Computed values

[r2SCAN meta-GGA] Cs2KNiF6 in Fm-3m, Rb_{Cs} defect, 1/8 substitution: substitution energy = -0.28 eV
[r2SCAN meta-GGA] zinc-blende GaN in F-43m, Mn substituting for Ga, 1 in 16: substitution energy = 1.46 eV
[r2SCAN meta-GGA] Ta3W4Cr in P4/mmm, Mo_{W} defect (14-fold site), 1/16 substitution: substitution energy = -0.06 eV
[r2SCAN+rVV10] Rb3NiO2 in P42/mnm, Co substituting for Ni, 1 in 4: substitution energy = -0.27 eV
[BEEF-vdW] Ta3Si5C8 in Pm, B_{Si} defect (site 3 of 5), 1/10 substitution (remark: doubtful: it includes the strain energy of another functional's geometry): substitution energy = 1.14 eV
[mBEEF] m-zirconium(IV) oxide, Mo_{Zr} defect, 1/8 substitution (remark: doubtful: it includes the strain energy of another functional's geometry): substitution energy = 5.84 eV
[r2SCAN meta-GGA] Pd2AsTe in P21/c, Sb substituting for As, 1 in 8: substitution energy = -0.16 eV
[WC] α-NiMoO4 in C2/m, Ta substituting for Mo (site 1 of 2), 1 in 4 (remark: doubtful: it includes the strain energy of another functional's geometry): substitution energy = -1.42 eV
[GGA-PBEsol] A15 Nb3Te, Br_{Te} defect, 1/16 substitution: substitution energy = 2.20 eV
[HSE06 hybrid DFT] FeSi-type PtAl, In_{Pt} defect, 1/16 substitution: substitution energy = 3.12 eV
[r2SCAN meta-GGA] Sc5IrZn4 in P4/mmm, Mn_{Sc} defect (site 1 of 3), 1/20 substitution: substitution energy = 0.62 eV
[MACE-MPA-0 (machine-learned potential)] rock-salt InP in Fm-3m, As substituting for P, 1 in 27: substitution energy = -0.08 eV
[r2SCAN meta-GGA] KCaCl3 in Cmcm, Na substituting for Ca, 1 in 6: substitution energy = 5.21 eV
[MACE-MPA-0 (machine-learned potential)] Al6P2As3Sb in P3m1, Sn substituting for As (site 3 of 3), 1 in 9: substitution energy = 1.77 eV
[DFT-LDA] tantalum monophosphide in I41md, S_{P} defect, 1/18 substitution (remark: doubtful: it includes the strain energy of another functional's geometry): substitution energy = -0.38 eV
[DFT-LDA] perovskite zinc metagermanate in Pnma, Pb_{Ge} defect, 1/8 substitution (remark: doubtful: it includes the strain energy of another functional's geometry): substitution energy = 3.59 eV